- an In dangling bond (backed by two P and one O) with added F near the interface of HfO2 on In-terminated InP(001), 1.0 Å into the InP from interface 2, the lower cation-terminated (001) face of InP against HfO2: HSE06 (remark: one site in one model; the site was built around H, so may be tight; a lower structure may be missing; not checked against measurements) E_bind(F) (isolated-atom reference, exothermic positive, E_F = E_CBM of InP) 4.35 eV
- F-decorated O vacancy close to the interface of Si₄O₅N₂ on Si(001), 4.7 Å from interface 1 on the amorphous Si₄O₅N₂ side: HISS (remark: one site in one model; its depth differs with its charge; not checked against measurements) energy required to remove the F atom to a free neutral atom at fixed defect charge 0 6.07 eV, binding energy E_b with respect to a free F atom (E_F at the Si CBM, E_b > 0 if bound) 6.07 eV
- Ge_3≡Ge• plus F near the Ge(001) interface with nitrided GeO₂, depth in Ge = 0.9 Å, relative to interface 2: r²SCAN (remark: one site in one model; the site was built around H, so may be tight; a lower structure may be missing; the defect moves or rebonds away from this site; not checked against measurements) energy required to remove the F atom to a free neutral atom at fixed defect charge -1 2.01 eV
- an As dangling bond (backed by two Ga and one In) with added F near the interface of Al2O3 on In0.5Ga0.5As(110), 0.6 Å into the In0.5Ga0.5As from interface 1, the upper (110) face of In0.5Ga0.5As against Al2O3: HSE06 (remark: one site in one model; the defect moves or rebonds away from this site; the site was built around H, so may be tight; a lower structure may be missing; the passivant doesn't stay bonded at the defect; its depth differs with its charge; not checked against measurements) energy required to remove the F atom to a free neutral atom at fixed defect charge -1 4.41 eV, F binding energy E_b (free-atom reference, positive if bound, E_F at In₀.₅Ga₀.₅As midgap) 4.73 eV, E_bind(F) (isolated-atom reference, exothermic positive, E_F = E_CBM of In₀.₅Ga₀.₅As) 4.99 eV
- nitrogen dangling bond with three Ga neighbours plus an added F atom, near the interface of an Al₂SiO₅ on GaN(0001) stack, interface 2 (Al₂SiO₅ on N-polar GaN(0001̄)), 1.2 Å into the GaN: HISS (remark: one site in one model; the site was built around H, so may be tight; a lower structure may be missing; the passivant doesn't stay bonded at the defect; the defect moves or rebonds away from this site; its depth differs with its charge; not checked against measurements) energy required to remove the F atom to a free neutral atom at fixed defect charge -1 3.86 eV, F binding energy E_b (free-atom reference, positive if bound, E_F at GaN midgap) 3.86 eV, E_bind(F) (isolated-atom reference, exothermic positive, E_F = E_CBM of GaN) 5.55 eV
- an O vacancy with added F near the interface of monoclinic HfO2(001) on amorphous SiO2, 0.5 Å into the monoclinic HfO2 from interface 2: HISS (remark: one site in one model; includes a wider rearrangement of the stack; not checked against measurements) energy required to remove the F atom to a free neutral atom at fixed defect charge +1 6.54 eV, energy required to remove the F atom to a free neutral atom at fixed defect charge -1 7.18 eV, energy required to remove the F atom to a free neutral atom at fixed defect charge -2 7.65 eV, binding energy (positive if bound) relative to a free F atom (Fermi level at the VBM of monoclinic HfO2) 2.76 eV, binding energy (positive if bound) relative to a free F atom (Fermi level at mid-gap of monoclinic HfO2) 6.01 eV, binding energy (positive if bound) relative to a free F atom (Fermi level at the CBM of monoclinic HfO2) 7.65 eV
- Si_2Ge≡Ge• dangling bond with added F, near the SiO₂/relaxed Si₀.₅Ge₀.₅(001) interface, 0.9 Å from interface 1 on the Si₀.₅Ge₀.₅ side: HSE06 (remark: one site in one model; the site was built around H, so may be tight; a lower structure may be missing; not checked against measurements) energy required to remove the F atom to a free neutral atom at fixed defect charge 0 4.85 eV, F BE w.r.t. isolated atom (Fermi level at Si₀.₅Ge₀.₅ VB maximum, positive = bound) 4.85 eV, F binding energy E_b (free-atom reference, positive if bound, E_F at Si₀.₅Ge₀.₅ midgap) 4.68 eV, E_bind(F) (isolated-atom reference, exothermic positive, E_F = E_CBM of Si₀.₅Ge₀.₅) 4.22 eV
- V_S+F near the h-BN/1L-MoS₂ interface, located in the single layer of MoS₂, 1.5 Å off interface #1: HSE06+D3(BJ) (remark: one site in one model; includes a wider rearrangement of the stack; a broken-symmetry spin state; not checked against measurements) energy required to remove the F atom to a free neutral atom at fixed defect charge -1 3.71 eV, binding energy of F relative to the free atom (positive = bound), Fermi energy at the conduction band edge of monolayer MoS₂ 3.71 eV
- an As dangling bond (backed by two Ga and one As) with added F near the interface of Al2O3 on As-terminated GaAs(001), 1.2 Å into the GaAs from interface 2, the lower As-terminated (001) face of GaAs against Al2O3: HSE06 (remark: one site in one model; the site was built around H, so may be tight; a lower structure may be missing; the passivant doesn't stay bonded at the defect; the defect moves or rebonds away from this site; not checked against measurements) energy required to remove the F atom to a free neutral atom at fixed defect charge -1 3.43 eV, F BE w.r.t. isolated atom (Fermi level at GaAs VB maximum, positive = bound) 4.08 eV